According to LAK, FeLuSr$_{2}$O$_{6}$ in Fm$\bar{3}$m, no. 225 has a net magnetic moment of 0.30 μB per atom. At the r2SCAN+D3(BJ) level, C6H11NS5 in P1 shows a bulk modulus of 11 GPa. According to HSE06, CdNa$_{2}$Br$_{4}$ in Cmmm, no. 65 ([001] axis strained by -2.25%, remaining dimensions unchanged) (remark: doubtful) has a hole mass (harmonic mean over directions) of 1.564 m_e. At the MACE-MPA-0 (machine-learned potential) level, V$_{3}$W$_{5}$ in Cmmm, no. 65 shows a volume of 15.1 Å³ per atom. At the PET-OMat-S (machine-learned potential) level, In$_{4}$NSb$_{3}$ in P3m1, no. 156 shows a volume of 31.2 Å³ per atom. At the MACE-MPA-0 (machine-learned potential) level, SrAuGa6 in P4/mmm shows a formation energy of -0.37 eV per atom. According to r²SCAN, InLa$_{2}$Te in R$\bar{3}$m, no. 166 has a bulk modulus of 49 GPa. At the MS2 level, Sc4C3 in I-43d shows a calculated band gap of 0.57 eV. At the PBEsol level, Hg$_{2}$Mg$_{3}$SeTe$_{4}$ in R3m, no. 160 (biaxial ε$_{∥}$ = +1%, (0001) plane) shows a hole mass (harmonic mean over directions) of 0.131 m_e, an energy relative to the unstrained cell of 1.421 meV/atom and a mean in-plane stress, positive in tension of 0.707 GPa. According to GLLB-SC, a sheet of AlSe (aluminum monoselenide) (ε$_{biax}$ = +1% in plane) has a calculated smallest direct gap of 4.058 eV. According to PBEsol, Sr2AgHgBi2 in P3m1 (+1.5% biaxial strain in the (0001) plane, other dimensions held) has a density of states within about 0.4 eV of the Fermi level of 0.324 states/eV per atom, an energy relative to the unstrained cell of 4.752 meV/atom and a mean in-plane stress, positive in tension of 1.538 GPa. According to SCAN, Al$_{5}$Mn$_{2}$Sc in I4/mmm, no. 139 (biaxial ε$_{∥}$ = +1.6%, (001) plane) has a density of states within about 0.4 eV of the Fermi level of 0.391 states/eV per atom and a largest spin moment on one atom of 3.219 μB. At the MS-B86bl level, Al$_{2}$Ga$_{3}$N$_{4}$P in R3m, no. 160 (under uniaxial strain of +2.4% in the [0001] direction) shows a density of states within about 0.2 eV of the Fermi level of 0.073 states/eV per atom. At the PBEsol level, Pd$_{5}$Ni$_{5}$Ta$_{2}$ in Pmmm, no. 47 (under uniaxial strain of -2% in the [010] direction) shows a calculated band gap of 0.00 eV. At the MS0 level, Mg2ZnS2Se in Cmc21 (remark: doubtful: it includes the strain energy of another functional's geometry) shows a formation energy of -1.28 eV per atom. At the MACE-MPA-0 (machine-learned potential) level, Ga$_{2}$ZnIr$_{2}$Co$_{2}$Fe in Fmm2, no. 42 shows a volume of 13.1 Å³ per atom. At the MACE-MPA-0 (machine-learned potential) level, ScTiCoZn in P4mm shows a formation energy of -0.34 eV per atom. At the HSE06 level, SnMn$_{3}$Sc$_{8}$N$_{2}$ in Amm2, no. 38 shows a net magnetic moment of 0.62 μB per atom. At the TASK level, Sb4SSe3Te2 in R3m (-3% biaxial strain in the (0001) plane) shows a calculated smallest direct gap of 0.767 eV. According to r²SCAN, SnHg$_{2}$S$_{2}$Te in P3m1, no. 156 has a volume of 24.3 Å³ per atom. According to BEEF-vdW, AgRh$_{7}$ in Fm$\bar{3}$m, no. 225 has a density of states within about 0.2 eV of the Fermi level of 1.701 states/eV per atom. At the MACE-MPA-0 (machine-learned potential) level, Sc$_{2}$SbS in R$\bar{3}$m, no. 166 shows a shear modulus (Hill average) of 44.43 GPa, a Young's modulus (Hill average) of 110.0 GPa, an elastic constant C11 of 113.3 GPa, an elastic constant C12 of 32.07 GPa, an elastic constant C13 of 53.52 GPa and an elastic constant C33 of 133.3 GPa. According to r²SCAN, Sn$_{2}$NiCuAg$_{4}$ in Pm, no. 6 has a volume of 17.1 Å³ per atom. According to MACE-MPA-0+D3(BJ) (machine-learned potential), rhombohedral LAO in R$\bar{3}$c, no. 167 has a formation energy of -3.58 eV per atom. Measurements on LaAlO3 (R-3c) find a formation enthalpy of -3588 kJ/mol for La2Al2O6 (298 K).